| crystal | case | theory | remark | intrinsic coercive field from max. dE/dP along the path, forward switching [MV/cm] | ideal coercive field from the steepest point of the switching energy profile, backward [MV/cm] |
|---|---|---|---|---|---|
| polar orthorhombic (Pca21) Hf₀.₅Zr₀.₅O₂ with Lu on 6.25% of the cation sites and compensating vacancies on 1.56% of the O sites | (001) film at +2% biaxial strain, one quasi-random Hf15Zr15Lu2O63 cell, uniform polarization reversal with oxygen crossing the cation planes, through Pbcm | LDA | the same calculation in r2SCAN+rVV10 missed its lab check; real films switch at far lower fields | 16.9 | 15.8 |
| Pca2₁ Hf₀.₅Zr₀.₅O₂ with Y on 12.5% and W on 6.25% of the cation sites | stress-free, one quasi-random Hf13Zr13Y4W2O64 cell, uniform polarization reversal through the tetragonal structure | r2SCAN | the same calculation in r2SCAN+rVV10 missed its lab check; real films switch at far lower fields | 9.8 | 7.6 |
| polar Pca2₁ phase of Hf₀.₅Zr₀.₅O₂ with 6.25 cat.% Sn | (001) film at 0% biaxial strain, one quasi-random Hf15Zr15Sn2O64 cell, uniform polarization reversal through the tetragonal structure | PBEsol | the same calculation in r2SCAN+rVV10 missed its lab check; real films switch at far lower fields | 14.0 | 13.5 |
| In/Gd co-substituted wurtzite AlN with cation-site fractions of 4.17% In and 4.17% Gd | stress-free, one quasi-random Al44In2Gd2N48 cell, uniform polarization reversal through the layered hexagonal structure | PBEsol | the same calculation in r2SCAN+rVV10 missed its lab check; real films switch at far lower fields | 27.4 | 27.0 |